ordered Hf0.5Zr0.5Cl4 (P2) by PBE0 -> calculated band gap Eg 5.64 eV
Sc5InN6 (C2/m) by PBE -> unit cell dimension a 10.62 Å, lattice parameter b 3.216 Å, unit-cell parameter c 9.088 Å, theoretical density 5.013 g/cc, mean nearest-neighbour distance 2.233 Å, interaxial angle β in the conventional cell 115.3 °